Calculated properties

formula & space group & theory & remark & result \\
\hline
SrPt$_4$O$_8$ & #166 & CHGNet 0.3.0 (machine-learned potential) & - & elastic constant C11 170.6 GPa; elastic constant C12 76.46 GPa; elastic constant C13 36.89 GPa; elastic constant C33 56.86 GPa; elastic constant C44 -145.0 GPa \\
VCo2Pb & Fm-3m & HSE12s & doubtful: a label or description may not fit the structure that was computed & elastic constant C11 35.42 GPa; elastic constant C12 114.0 GPa \\